Crystal; Case; Method; Remark; Surface stress σ_s parallel to the 7.19 Å side of the cell (+ tensile, − compressive) [N/m]; Surface stress in the in-plane direction orthogonal to the 7.19 Å edge of the surface cell (positive values tensile) [N/m]; Magnitude of the surface shear stress along the 7.19 Å cell edge [N/m]
a free-standing (101) film of 5 cation layers cut from tetragonal (P42/nmc) ZrO2; indexed on a 3.6 × 3.6 × 5.2 Å cell, with 1 × (O replaced by 2 F) on each face per 45 Å² cell; r2SCAN+rVV10; not checked against measurements; 2.46; 3.38; 0.57